1. Ga6PSb5 [Pmm2]: HSE06 calculated minimum direct energy gap 0.637 eV
2. orthorhombic Sc₄AsSe₃ [Cmmm, no. 65], under biaxial strain of +1% in the (001) plane: r2SCAN longest Se bond length in the first coordination shell 2.862 angstrom, strain perpendicular to the (001) plane -0.712 %
3. hexagonal CoB₂ [P6₃/mmc, no. 194]: HSEsol near-Fermi-level density of states (DOS, window half-width ≈ 0.2 eV) 0.253 states/eV per atom
4. Na2AuBi [Cmcm]: SevenNet-0 (machine-learned potential) lowest q = 0 optical phonon frequency ν_opt (minus sign if imaginary) 24.08 cm^-1
5. monoclinic Ba₂Nb₂O₇ [C2/m, no. 12], at 8 gigapascals: PBEsol lowest q = 0 optical phonon frequency ν_opt (minus sign if imaginary) -56.03 cm^-1
6. tetragonal TiSiO₄ [I4₁/a, no. 88], lattice parameters set to ZrSiO₄ values: r2SCAN mean distance to the closest neighbouring atom 1.746 angstrom, ⟨d⟩ from the Ti site to its 8 NNs 2.189 angstrom
7. Cd2HgZnTe4 [Pmm2]: PBEsol (remark: without LO-TO splitting) highest Γ-point phonon frequency 173 cm^-1
8. tetragonal YAu₃Ge [P4mm, no. 99]: PET-MAD-S 1.6 (machine-learned potential) polycrystalline shear modulus in the Voigt-Reuss-Hill approximation 27.53 GPa, isotropic Young's modulus in the Voigt–Reuss–Hill (VRH) scheme 76.13 GPa, elastic stiffness constant C11 137.8 GPa, elastic stiffness constant C12 73.61 GPa, elastic stiffness constant C13 103.0 GPa, elastic stiffness constant C33 164.2 GPa